Calculations on the gas-phase dissociation InPhCl2 → InCl2 + Ph with PBE0-D3(BJ)//ωB97X-D3(BJ) (remark: not checked against measurements) yield a bond dissociation energy D_0 of 2.97 eV.

With RPBE, we obtain for Mo at the Σ3 (112)[1-10] symmetric tilt grain boundary in fcc Rh (one solute atom per 0.71 nm²) (remark: only its sign in r2SCAN was checked against measurements) a change in ideal work of separation per segregant atom, Rice-Wang thermodynamic model, segregant remaining at its as-fractured site (negative if embrittling) of 0.24 eV.

Calculations on the gas-phase dissociative electron attachment e⁻ + SiFCl2I → SiFCl2⁻ + I with PBE0-D3(BJ)//ωB97X-D3(BJ) (remark: not checked against measurements) yield a thermochemical threshold at 0 K of 0.48 eV.

With r2SCAN+rVV10, we obtain for monoclinic (P21/c) HfO2 with Al on 3.12% of the cation sites and V on 3.12% of the cation sites (stress-free, one quasi-random Hf30AlVO64 cell) (remark: not checked against measurements) a B_H of 194 GPa and a VRH shear modulus of 93 GPa.

With ωB97X-D3(BJ), we obtain for gaseous TaCl5(AsH3)⁺ (doublet, in loosely held pieces, cation of: (arsine)pentachlorotantalum) (remark: DFT may falsely share the charge between the ion's pieces) a distance between the closest pair of tantalum and chlorine atoms of 2.232 Å and a distance between Ta and As of 4.278 Å.

Calculations on the reaction RuO4 → RuO3* + O* on bare Pnma-NiSi(010) (b < a, c) (cell footprint 1.13 nm², gas pressure set to 10 Pa) with transition-state theory on r2SCAN+rVV10 (remark: this method missed its lab check on sticking probabilities; a higher saddle may lie on the way; a structure isn't fully relaxed; other bonds change too; the slab has a lower form) yield a log10(k_rev/s⁻¹) at 250 °C of 0.1 and a lg of the reactive collision probability at the surface at 250 °C of 0.0.

With LAK ΔSCF on r2SCAN geometries, we obtain for an O atom (neighbours Zn at 2.03 Å (which has 4 O), In at 2.15 Å (5 O), In at 2.21 Å (5 O), In at 2.28 Å (6 O); 2.7 Å from the defect) at an O vacancy (charge 0; the missing O was bonded to 1 In and 3 Zn; nearest metals Zn at 1.7 Å, Zn at 1.8 Å, Zn at 2.1 Å, In at 2.2 Å and Zn at 2.9 Å) in amorphous In-Zn oxide (In:Zn = 1:5) (remark: not checked against measurements; a learned potential made the glass; it may ionize in a larger cell) a ΔBE(O 1s) relative to the O mean in the defect-free film of 0.13 eV.

Calculations on the Ge + Au system (two neutral atoms in free space) (head-on approach along the lowest potential curve found, at the stated c.m. energy) with scalar-relativistic PBE0 (remark: not checked against measurements) yield a minimum interatomic separation R_min in a collision at 1 eV of 1.825 Å, a minimum interatomic separation R_min in a collision at 3 eV of 1.748 Å, a minimum interatomic separation R_min in a collision at 10 eV of 1.596 Å, a minimum interatomic separation R_min in a collision at 30 eV of 1.399 Å, a minimum interatomic separation R_min in a collision at 100 eV of 1.152 Å and a minimum interatomic separation R_min in a collision at 300 eV of 0.917 Å.

Calculations on As replacing O in tetragonal barium titanium oxide (P4mm, no. 99) (substitution at the 1b Wyckoff site, 2-fold coordinated by titanium, mean distance 2.05 Å, chemical potentials set to those of the pure elements) with HSE06 (remark: the perfect host is probably unstable at 0 K; not checked against measurements) yield a formation energy with the Fermi level at midgap of 6.01 eV, a defect charge state q (E_F at midgap) of 3 e, a formation energy in the +3 charge state with the Fermi level at the valence band maximum of 0.96 eV, a formation energy in the +1 charge state with the Fermi level at the valence band maximum of 5.87 eV and a formation energy in the -1 charge state with the Fermi level at the valence band maximum of 10.80 eV.

With ωB97M-V//ωB97X-D3(BJ), we obtain for electron-impact polar dissociation of Rh(OH) gas to OH⁻ + Rh⁺ (remark: not checked against measurements; an atom's spin-orbit lowering may be too small) a thermochemical threshold at 0 K of 8.62 eV.

Calculations on an interface-adjacent O vacancy for o-Hf0.5Zr0.5O2(100) on a-SiO2 (at a depth of 4.6 Å in amorphous SiO2 from interface 2, 2-fold coordinated by Si) with HISS (remark: one site in one model; a metastable level in HSE06; the same calculation in HSE06 missed its lab check) yield an ε(+1/0) above the valence band of orthorhombic-phase Hf0.5Zr0.5O2 of 1.40 eV.

Calculations on an In atom (neighbours O at 2.09, 2.14, 2.14, 2.18, 2.34 and 2.48 Å; nearest metal Zn at 2.98 Å) in non-crystalline In-Zn oxide of metal composition In:Zn = 1:1 (sample 2, generated by quenching, no defect introduced) with HSE06 ΔSCF on r2SCAN geometries (remark: not checked against measurements; a learned potential made the glass) yield a ΔBE(In 3d) relative to the In mean in the defect-free film of -0.26 eV.

With rev-vdW-DF2//r2SCAN+rVV10, we obtain for the reaction O-[C3H9Si]* + Hf(MeCp)2Me2 → O-Hf(MeCp)2Me* + [C3H9Si]Me (Hf(MeCp)2Me2 = dimethylbis(methylcyclopentadienyl)hafnium) at a full inhibitor layer of (dimethylamino)trimethylsilane (bound by SiMe3(NMe2) + H* → SiC3H9* + C2H7N; 2.8 per nm²) on amorphous SiO2 with 4.1 OH per nm² (1.45 nm² cell) (remark: not checked against measurements; one patch of a glass that a learned potential made; the slab has a lower form) a ΔE_rxn (separated reactants → adsorbed products) of 0.13 eV and an E(separated products) − E(separated reactants) of -0.66 eV.

Calculations on an adlayer of PF3 on Ni-terminated δ-Ni2Si(100) (axes b < a < c) (1.05 nm² cell) with r2SCAN+rVV10//rev-vdW-DF2 (remark: not checked against measurements; at best metastable in rev-vdW-DF2; a forced packing, past saturation) yield a ΔE_ads per adsorbate (mean, 6.7 nm^-2, negative = exothermic) of -1.33 eV and a ΔE_ads per adsorbate (mean, 7.6 nm^-2, negative = exothermic) of -0.96 eV.

Calculations on the reaction Si-O + H2 → Si-H + H-O of one molecule with one Si-O bond in OSG (SiCOH) with a Si-CH2-Si to Si-O-Si ratio of 1:3 (Si32C16O48H32 cell) (at one 1.62 Å bond picked for a low product, with the attacked Si bonded to 4 O, and the leaving O to 2 Si at an angle of 162° to the bond, with the molecule beside it, before it reacts) with r2SCAN+rVV10 (remark: the glass is a bond-switching model) yield a distance between the attacked Si and the leaving O of 1.62 Å, a distance between the attacked Si and the attacking H of the molecule of 3.91 Å, a H(attacking)–H(transferred) distance of 0.74 Å and an O(leaving)–H(transferred) distance of 2.99 Å.

Calculations on an O atom (bonded to 1 In and 3 Zn; 3.61 Å from the defect) at an O vacancy (charge 0; the missing O was bonded to 2 In and 2 Zn; nearest metals In at 2.0 Å, Zn at 2.0 Å, Zn at 2.1 Å, In at 2.4 Å and Zn at 3.4 Å) in non-crystalline In-Zn oxide of metal composition In:Zn = 1:2 with HSE06 on r2SCAN geometries (remark: such values missed their lab check; a learned potential made the glass; it may ionize in a larger cell) yield a ¹⁷O quadrupolar coupling constant C_Q of 2.84 MHz.

With r2SCAN, we obtain for an O atom (bonded to 1 In, 1 Ga and 1 Zn; 2.60 Å from the defect) at an O vacancy holding two H (charge 0; as two H on metals; the missing O was bonded to 1 In, 2 Ga and 1 Zn; nearest metals Zn at 1.9 Å, Ga at 2.0 Å, In at 2.2 Å, Ga at 3.0 Å and Ga at 3.2 Å) in In-Ga-Zn oxide (amorphous, 1:2:1 metal atomic ratio) (remark: not checked against measurements; a learned potential made the glass; includes a lasting rearrangement of the glass; with the core hole its sign may differ) an initial-state O 1s binding energy relative to the average for oxygen in the defect-free film of -0.12 eV and an O 1s binding energy shift in the initial-state approximation, relative to the same atom without the defect of 0.18 eV.

With r2SCAN+rVV10, we obtain for a 6-atom Nb cluster on monolayer h-BN (lowest form found, unreacted with the surface) (remark: this method missed its lab check) an energy per atom to break the cluster up completely into isolated adatoms on the surface of 3.07 eV, a single-atom removal energy, referenced to an isolated adatom on the surface of 3.86 eV, a formation energy per atom with respect to bulk metal of 2.77 eV, an E_b/n relative to isolated gas-phase atoms (positive = bound) of 3.99 eV, a ΔE of fission into supported clusters of size 4 and 2 of 4.69 eV and a ΔE of fission into supported clusters of size 3 and 3 of 3.25 eV.

Calculations on w-AlN:Sc with Sc at 25% of cation sites (film orientation (0001), +2% biaxial strain, single quasi-random Al36Sc12N48 supercell, lowest unconstrained path located for switching 48 formula units) with HSE06 on r2SCAN+rVV10 geometries yield a calculated band gap E_g (at the transition state) of 3.88 eV.

With rev-vdW-DF2, we obtain for Ni(111) with adsorbed CHCHCHCHCHC a net adsorbate charge (Bader partitioning of the electron density) of -0.87 e, a ΔWF on adsorption, 0.85 nm² per adsorbate of -0.99 eV and a top harmonic vibrational frequency of the adsorbed species of 3029 1/cm.

With vdW-DF2, we obtain for NMe3 adsorbed on TiN(111), with a full layer of O in the places of the next N (intact molecule, surface coverage 1.08 nm^-2) (remark: not checked against measurements; an idealized termination; a bond of the surface opens) an E_ads (negative for stable adsorption) of -1.57 eV.

With harmonic transition-state theory on RPBE//rev-vdW-DF2, we obtain for the loss of one H atom from adsorbed CNH to the Co/Si-terminated CoSi2(110) surface, leaving CN* and H* a lg(k_fwd/s⁻¹) at 200 °C of 3.4, a lg(k_fwd/s⁻¹) at 300 °C of 4.9, a lg(k_fwd/s⁻¹) at 400 °C of 6.0 and a log10 of the backward rate constant in site⁻¹ s⁻¹ at 300 °C and unit coverages of 9.5.

With PBEsol, we obtain for YAg2 (I4/mmm) (r2SCAN structure) a (ρ₀λ)_a, constant mean free path of 15.4 ×10⁻¹⁶ Ω m², a ρλ along the c axis at constant λ of 17.7 ×10⁻¹⁶ Ω m² and a resistivity × mean free path (constant MFP, based on direction-averaged conductivity) of 16.1 ×10⁻¹⁶ Ω m².

Calculations on Cr(C3H4N2)(OH)(H2O)4²⁺ (aq) (octahedral, quartet, ligand bound by 1 ring N, protonated at ring N; ligand, in any protonation state: pyrazole) with B3LYP-D4/C-PCM with no outer waters yield an O–H bond length for the most positively charged H of 0.973 Å, a zero-point energy correction of 491.9 kJ/mol and a CN_Cr of 6.

With r2SCAN+rVV10, we obtain for anatase TiO2:La,H (1 La replacing Ti, 1 interstitial H, 16-formula-unit cell) (lowest-energy config. found, stress σ = 0) (remark: this method missed its lab check; the rutile cell is partly reconstructed; the rutile cell can't hold a distortion that may lower it; these methods wrongly put other TiO2 phases below rutile) a ΔE_tot w.r.t. the rutile-type phase of -2.4 meV per formula unit.

With DD-PBE0 on HSE06 geometries, we obtain for N in an interstitial position in 4H-silicon carbide (P63mc, no. 186) (4H polytype, charge +2, spin 1/2, about Cs symmetry, nucleus: Si with 4 C at 1.84 to 1.90 Å, 2.67 Å from the atom with the most spin) a Voronoi atomic spin population ρ of 0.055 electrons.

Calculations on the reaction [C2H3O2]* + MoCl5 → Cl* + [C2H3O2]MoCl4 at a full inhibitor layer of acetic acid (bound by AcOH + NH2* → C2H3O2* + NH3; 4.3 per nm²) on amorphous Si3N4 with surface densities of 4.3 NH2 and 4.3 NH per nm² (cell footprint 1.16 nm², gas pressure set to 10 Pa) with transition-state theory on HSE06-D3(BJ)//r2SCAN+rVV10 (remark: not checked against measurements; an unconfirmed saddle; its edge-sharing tetrahedra may be unusually reactive; one patch of a glass that a learned potential made; the slab has a lower form; with estimated vibrations) yield a log10(k/s⁻¹) from the adsorbed state at 400 °C of -3.4.

Calculations on the gas-phase reaction [SnI2]2 → 2 SnI2 with a collision-limit estimate on CCSD(T)//PBE0-D3(BJ) (remark: not checked against measurements) yield a log10 of an upper bound on the high-pressure rate constant in s⁻¹ at 200 °C of 7.3, a log10 of an upper bound on the high-pressure rate constant in s⁻¹ at 300 °C of 9.4 and a log10 of an upper bound on the high-pressure rate constant in s⁻¹ at 400 °C of 10.9.

With B2GP-PLYP-D3(BJ)//ωB97X-D3(BJ), we obtain for the gas-phase dissociative ionization e⁻ + InCl3(PMe3) → InCl2(PMe3) + Cl⁺ + 2 e⁻ (remark: not checked against measurements) a thermochemical threshold at 0 K of 16.92 eV.

Calculations on the reaction H2O + SiF3(SiH2OH) → SiHF3 + SiH2(OH)2 in aqueous solution (1 M in pure H2O, no dissociation, no explicit solvent waters) with ωB97M-V/SMD//B3LYP-D4 (remark: checked against only a few measurements) yield a Gibbs free energy of reaction at 25 °C of -129.0 kJ/mol and an electronic energy difference ΔE_el (products minus reactants) of -113.6 kJ/mol.

With binary-encounter-Bethe (BEB) theory on Hartree-Fock orbitals with an ωB97M-V threshold, we obtain for gaseous SnCl4(py) (name: tetrachloro(pyridine)tin) (remark: not checked against measurements) a total electron-impact ionization cross section at 100 eV of 25.4 Å², a total electron-impact ionization cross section at 200 eV of 20.0 Å², a total electron-impact ionization cross section at 500 eV of 11.6 Å² and a total electron-impact ionization cross section at 1000 eV of 7.00 Å².

Calculations on Ru(0001) with adsorbed CHCH2OH with optB88-vdW//rev-vdW-DF2 (remark: the same calculation in rev-vdW-DF2 missed its lab check) yield an E_f [CH4(g)/H2O(g)/H2(g) reference] of 1.59 eV.